DFT results

Crystal; Space group; System; Method; Remark; Work function φ [eV]
RuZn3; I4/mmm, #139; (100) surface plane, film thickness 5.6 Å; HSE06 hybrid DFT; -; 4.39
ordered Sb2Se0.5Te2.5; -; neutral Sb vacancy (V_Sb) (next to 2 Se and 4 Te) in a sheet, simulation box of 20 atoms; AM05; -; 4.22
SrBiSe2F; -; Si at the Bi position (Si_Bi) in a sheet, 1 out of 4; HISS; doubtful; 4.69
Rh3Ni; Pmmm, #47; (110) surface plane, film thickness 4.3 Å; HSE06 hybrid DFT; doubtful; 4.92
Y2IrGe; -; (010) film, about 8 Å thick (on the ordered crystal's own axes); DFT-LDA; -; 3.40
Ru3CuAl2; P-3m1; (11-20) surface, 8.4 Å film; GGA-PBEsol; -; 4.79
Pd8In; I4/mmm, #139; (110) surface plane, film thickness 17.6 Å; BEEF-vdW; -; 5.23
Ga5Ge; Cmmm, #65; (100) surface plane, film thickness 11.7 Å; HSE06 hybrid DFT; -; 4.24